DFT results

r2SCAN+U predicts that monoclinic Sr3ZnV12O32 in Cm has a bulk modulus B0 of 61 GPa.

r²SCAN gives orthorhombic Ta5Ru6Rh in Immm a bulk modulus B0 of 274 GPa.

r2SCAN+rVV10 gives tetragonal CeSmSi in I4/mmm a bulk modulus B0 of 67 GPa.

r2SCAN+rVV10 gives monoclinic C3H4O2N2 in C2/c a bulk modulus B0 of 21 GPa.

r²SCAN predicts that monoclinic La4CoBr5 in C2/m has a bulk modulus B0 of 20 GPa.

r2SCAN+rVV10 predicts that monoclinic Hg3In2Te6 in C2 has a bulk modulus B0 of 31 GPa.

r2SCAN+rVV10 gives orthorhombic SrPrCuSe3 in Pnma a bulk modulus B0 of 51 GPa.

r²SCAN gives tetragonal ZnGaAlSe4 in I-4 a bulk modulus B0 of 44 GPa.